{"compound": "gaseous Sb(vinyl)Cl2", "method": "PBE0-D3(BJ)", "Sb-C distance (centre to ligand) [Å]": 2.118, "Sb-Cl distance (centre to ligand) [Å]": 2.350, "intrinsic atomic orbital charge on the central Sb [e]": 0.98, "Bader charge on the central Sb [e]": 1.46}
{"compound": "gaseous SbEt2", "system": "name: diethylantimony", "method": "ωB97X-D3(BJ)", "Sb-C distance (center to ligand) [Å]": 2.155, "C-Sb-C angle [degrees]": 95}
{"compound": "gaseous Sb(CF3)3", "method": "PBE0-D3(BJ)", "Sb-C distance (centre to ligand) [Å]": 2.224, "intrinsic atomic orbital charge on the central Sb [e]": 0.65, "Bader charge on the central Sb [e]": 1.18}
{"compound": "gaseous SbPhCl2⁺", "system": "doublet, cation of: dichloro(phenyl)antimony", "method": "ωB97X-D3(BJ)", "Sb-C distance (center to ligand) [Å]": 2.086, "Sb-Cl distance (center to ligand) [Å]": 2.262, "C-Sb-Cl angle [degrees]": 107, "Cl-Sb-Cl angle [degrees]": 105}
{"compound": "gaseous Sb(CF3)2", "system": "name: bis(trifluoromethyl)antimony", "method": "ωB97X-D3(BJ)", "Sb-C distance (center to ligand) [Å]": 2.204, "C-Sb-C angle [degrees]": 92}
{"compound": "gaseous SbMe2(hmds)", "system": "hmds: bis(trimethylsilyl)amido", "method": "PBE0-D3(BJ)", "Sb-C distance (centre to ligand) [Å]": 2.158, "Sb-N distance (centre to ligand) [Å]": 2.059, "intrinsic atomic orbital charge on the central Sb [e]": 0.90, "Bader charge on the central Sb [e]": 1.29}
{"compound": "gaseous Sb(CF3)Cl2⁺", "system": "doublet, cation of: dichloro(trifluoromethyl)antimony", "method": "ωB97X-D3(BJ)", "Sb-C distance [Å]": 2.540, "Sb-Cl distance (center to ligand) [Å]": 2.255, "smallest C-Sb-Cl angle [degrees]": 96, "largest C-Sb-Cl angle [degrees]": 97, "Cl-Sb-Cl angle [degrees]": 100}
{"compound": "gaseous SbMe2", "method": "PBE0-D3(BJ)", "Sb-C distance (centre to ligand) [Å]": 2.160, "intrinsic atomic orbital charge on the central Sb [e]": 0.46, "Bader charge on the central Sb [e]": 0.70}
{"compound": "gaseous SbMe2(NHMe)⁺", "system": "doublet, cation of: dimethyl(methylamido)antimony", "method": "ωB97X-D3(BJ)", "Sb-C distance (center to ligand) [Å]": 2.113, "Sb-N distance [Å]": 1.985, "C-Sb-C angle [degrees]": 106, "smallest C-Sb-N angle [degrees]": 100, "largest C-Sb-N angle [degrees]": 101}
{"compound": "gaseous SbMe", "method": "PBE0-D3(BJ)", "Sb-C distance (centre to ligand) [Å]": 2.163, "intrinsic atomic orbital charge on the central Sb [e]": 0.21, "Bader charge on the central Sb [e]": 0.33}
{"compound": "gaseous Sb(CF3)3⁺", "system": "doublet, cation of: tris(trifluoromethyl)antimony", "method": "ωB97X-D3(BJ)", "Sb-C distance (center to ligand) [Å]": 2.228, "smallest C-Sb-C angle [degrees]": 104, "largest C-Sb-C angle [degrees]": 105}
{"compound": "gaseous SbMe2⁻", "system": "singlet, anion of: dimethylantimony", "method": "ωB97X-D3(BJ)", "Sb-C distance (center to ligand) [Å]": 2.197, "C-Sb-C angle [degrees]": 92}
{"compound": "gaseous SbMe2(OEt)", "method": "PBE0-D3(BJ)", "Sb-C distance (centre to ligand) [Å]": 2.148, "Sb-O distance (centre to ligand) [Å]": 1.980, "intrinsic atomic orbital charge on the central Sb [e]": 0.98, "Bader charge on the central Sb [e]": 1.35}
{"compound": "gaseous SbMe2(NCO)⁺", "system": "doublet, cation of: (isocyanato)dimethylantimony", "method": "ωB97X-D3(BJ)", "Sb-C distance (center to ligand) [Å]": 2.107, "Sb-N distance [Å]": 1.951, "C-Sb-C angle [degrees]": 112, "smallest C-Sb-N angle [degrees]": 101, "largest C-Sb-N angle [degrees]": 105}